{"formula": "amorphous Al2O3 with 7.2 F per nm²", "case": "etch step *AlF2 + HF(g) → *AlF2-F + H (on 1 O) (HF splitting its H-F bond), at a site with one Al that starts bonded to F at 1.65, F at 1.72, O at 1.79 and O at 1.82 Å, 1.11 nm² cell", "xc": "rev-vdW-DF2//r2SCAN+rVV10", "remark": "not checked against measurements; one patch of a glass that a learned potential made; one site of one small amorphous model; other bonds change too; the surface is metastable, as it has a lower form", "energy change for the same dissociation from isolated reactants to the lowest-energy product found, in any bonding arrangement [eV]": -1.85}